* perovskite-phase SrZrO3 with 2 interstitial hydrogen and 1 strontium vacancy for every 8 formula units, lowest in energy of the configurations tested, no applied stress, space group Pm, referred to pseudocubic axes a ≤ b ≤ c: PBEsol on r2SCAN+rVV10 geometries (remark: not checked against measurements) average strontium Born charge along a 2.46 e, bb component of the Born effective charge tensor averaged over Sr sites 2.48 e, mean Born effective charge Z*_cc of Sr 2.52 e, average zirconium Born charge along a 5.96 e, bb component of the Born effective charge tensor averaged over Zr sites 6.02 e, mean Born effective charge Z*_cc of Zr 5.47 e